transition-state theory on r2SCAN+rVV10 run on a-Al2O3 slab with 7.2 surface OH per nm², reaction O-H* + MoO2Cl2 → O-MoO2Cl* + HCl at a full inhibitor layer of iodoethane (bound by EtI + H* → C2H5* + HI; 4.5 per nm²), less one molecule per cell,, supercell area 1.11 nm², p_gas = 10 Pa (remark: not checked against measurements; one patch of a glass that a learned potential made; the slab has a lower form; with estimated vibrations) finished: log10 of the net rate per site in s⁻¹, ignoring competing reactions (250 °C) = 3.4, log10 of the net rate per site in s⁻¹, ignoring competing reactions (400 °C) = 2.5, log10 of the net rate per site in s⁻¹, ignoring competing reactions (550 °C) = 1.9